First-principles data

At the DFT (r2SCAN) level, W substituting for V in ZrVAg (P4/nmm) (1 in 8) shows a density of states within about 0.4 eV of the Fermi level of 0.834 states/eV per atom.
According to SCAN+rVV10, Be substituting for Si (12-fold site) in TiSi2 (C2/c) (1 in 20) has a density of states within about 0.4 eV of the Fermi level of 0.249 states/eV per atom.
At the DFT (PBEsol) level, V_Pt^{0} in PtZr2Ge2 (#127) (simulation box of 30 atoms) (remark: doubtful: the average over energy may be far from the value at the Fermi level itself, and can even change the other way) shows a density of states within about 0.4 eV of the Fermi level of 0.527 states/eV per atom.
According to DFT (PBEsol), Pd2Rh5Ru (#139) has a density of states within about 0.4 eV of the Fermi level of 1.278 states/eV per atom.
At the v2-sregTM level, S_P in Rh2SrP2 (#139) (substitution level 1/10) shows a density of states within about 0.4 eV of the Fermi level of 0.470 states/eV per atom.
According to AM05, V_B^{0} in Pd4BaB (#62) (simulation box of 24 atoms) has a density of states within about 0.4 eV of the Fermi level of 0.349 states/eV per atom.
At the hybrid DFT (HSE06) level, Al_Si in W2LaSi2C (#123) (substitution level 1/8) shows a density of states within about 0.4 eV of the Fermi level of 0.316 states/eV per atom.
According to hybrid DFT (HSE06), Cu_Pt in AgPt4La (#216) (substitution level 1/16) has a density of states within about 0.4 eV of the Fermi level of 0.480 states/eV per atom.